According to hybrid DFT (HSE06), N on O's site in BaGeOF4 (space group Pbcm) has an ε(1+/0) − Ev of 0.93 eV, an Ec − ε(1+/0) of 5.35 eV, an ε(0/1-) − Ev of 3.03 eV and an Ec − ε(0/1-) of 3.24 eV.

According to r2SCAN+rVV10 with HSE06 band edges, a Te antisite on the Bi site in BiSbTe3 (space group R3m, rhombohedral) has an ε(1+/1-) − Ev of 0.38 eV and an Ec − ε(1+/1-) of 0.26 eV.

At the r2SCAN with HSE06 band edges level, B on Al's site in α-Al2O3 (space group R-3c) shows an ε(1+/0) − Ev of 1.87 eV, an Ec − ε(1+/0) of 6.22 eV, an ε(0/1-) − Ev of 7.04 eV, an Ec − ε(0/1-) of 1.06 eV, an ε(1-/2-) − Ev of 7.17 eV and an Ec − ε(1-/2-) of 0.93 eV.

At the r2SCAN with HSE06 band edges level, an O-site vacancy in cotunnite hafnia (space group Pnma, orthorhombic) (4c position, (x, y, z) = (0.48, 0.25, 0.84)) (remark: further charges may be stable) shows an ε(2+/1+) − Ev of 3.63 eV, an Ec − ε(2+/1+) of 1.35 eV, an ε(1+/0) − Ev of 3.66 eV and an Ec − ε(1+/0) of 1.32 eV.

According to hybrid DFT (HSE06), a S antisite on the Si site in olivine-type calcium thiosilicate has an ε(2+/1+) − Ev of 1.00 eV, an Ec − ε(2+/1+) of 3.25 eV, an ε(1+/0) − Ev of 1.28 eV, an Ec − ε(1+/0) of 2.98 eV, an ε(0/1-) − Ev of 2.30 eV and an Ec − ε(0/1-) of 1.95 eV.

According to hybrid DFT (HSE06), O on As's site next to interstitial H in zinc-blende AlAs (space group F-43m) has an ε(2+/0) − Ev of 0.21 eV and an Ec − ε(2+/0) of 1.88 eV.

At the hybrid DFT (HSE06) level, a S-site vacancy in 10H-zinc sulphide (at (0, 0, 0.28), Wyckoff 2a) shows an ε(2+/0) − Ev of 1.61 eV, an Ec − ε(2+/0) of 1.77 eV, an ε(0/1-) − Ev of 3.05 eV, an Ec − ε(0/1-) of 0.33 eV, an ε(1-/2-) − Ev of 3.13 eV and an Ec − ε(1-/2-) of 0.25 eV.

According to hybrid DFT (HSE06), a Ba-on-Rb substitution in HfLiRbS3 (space group Cmcm, orthorhombic) (remark: further charges may be stable) has an ε(1+/0) − Ev of 2.50 eV and an Ec − ε(1+/0) of 0.02 eV.